DFT results

r2SCAN on r2SCAN+rVV10 geometries predicts that a surface Co atom (bonded to 9 Co, and to Si of the adsorbate; 0.1 Å below the adsorbate-free surface's top heavy atom) beside reacted SiCl4 (split into Cl2Si (on Co) and 2 × Cl (on Co)) on bare Co(0001) (coverage 1.19 per nm²) (remark: other products may be lower) has a Bader effective charge of cobalt in the ground state of -0.34 e, a Bader charge of Co with the core hole (hole charge included) of -0.35 e, an on-site spin magnetic moment μs of Co (ground state, no core hole) of 1.37 μB and a site-resolved Co spin moment after core-hole creation of 0.26 μB.